cubic Al (aluminum) (space group Fm$\bar{3}$m), decohesion at a (111) layer of bismuth atoms substituting for aluminum, Bi coverage 3.63 atoms nm⁻² or 1 per 4 primitive 1×1 cells, no net cell charge, cleavage through a 2.30 Å interlayer gap
functional: r2SCAN meta-GGA
remark: not checked against measurements; the guests' form in the crystal is probably only metastable
change in rigid work of separation per Bi atom relative to the pure crystal: -1.12 eV
maximum traction under rigid separation: 7.98 GPa
relative shift of the maximum traction from the pure-crystal value: -41.4 %

cubic Si (silicon) (space group Fd$\bar{3}$m), decohesion at a (111) layer of bismuth atoms substituting for silicon, Bi coverage 1.95 atoms nm⁻² or 1 per 4 primitive 1×1 cells, no net cell charge, cleavage through a 2.36 Å interlayer gap
functional: r2SCAN meta-GGA
remark: not checked against measurements
change in rigid work of separation per Bi atom relative to the pure crystal: -1.77 eV
maximum traction under rigid separation: 18.6 GPa
relative shift of the maximum traction from the pure-crystal value: -16.3 %